Computed values

[SCAN (on a learned potential's structures, which DFT didn't relax again where its forces were small, with any size correction from that potential's own relaxations)] YPaO4 (yttrium protactinium oxide) (Fd-3m), ion: Cu, by: interstitial, directions: 1: migration barrier for interstitial Cu along the easiest path = 2.60 eV